{"compound": "orthorhombic TiRuSi", "space_group": "Pnma", "method": "r²SCAN", "remark": "doubtful: the average over energy may be far from the value at the Fermi level itself, and can even change the other way", "average DOS within approximately ±0.4 eV of the Fermi level [states/eV per atom]": 0.442}
{"compound": "(10-10) rhombohedral W3Mo3Al2 surface", "space_group": "R32", "system": "film thickness 10.1 Å", "method": "r²SCAN", "average DOS within approximately ±0.2 eV of the Fermi level [states/eV per atom]": 0.687}